Computed values

KAl7Si2F30 in R-3 by DFT (r2SCAN) => volume 11.5 Å³/atom
ZnIn2GeN4 in Pna2_1, (010) surface by the study of adsorption in HSE06 (starting from r2SCAN's structures) => adsorption energy of O by HSE06 2.14 eV, adsorption energy of S by HSE06 -0.35 eV, adsorption energy of O less that of S by HSE06 2.49 eV
V2Ga5 in P4/mbm, (201) surface by DFT (r2SCAN) => surface energy 1.53 J/m2
In2HfO3 in Pnma by r2SCAN+rVV10 => shear modulus 18 GPa, Young's modulus 45 GPa
CuMgZn2AlSe2S3 in C222_1, arsenic dopant on a selenium site by the study of a defect (r2SCAN, along one configuration coordinate) => room-temperature width of the acceptor's emission band 0.35 eV, defect's Huang-Rhys factor 14.2
Cs3Bi2(PO4)3 in C2/c by DFT (r2SCAN) => formation energy -2.19 eV/atom
NbSbO5 in P21/c by DFT (r2SCAN) => magnetic moment 0.00 μB/atom
Mg2HfZrO6 in R3 by hybrid DFT (HSE06) => computed least direct gap 6.52 eV, density 5.97 g/cm³, energy above competing phases 60 meV/atom